Simulation summary

Q: What does r²SCAN give for orthorhombic Y<sub>3</sub>Ga<sub>2</sub>Sn<sub>3</sub> in Cmcm, #63?
A: The avg. Im ε<sub>inter</sub> for λ from 800 to 2500 nm is 35.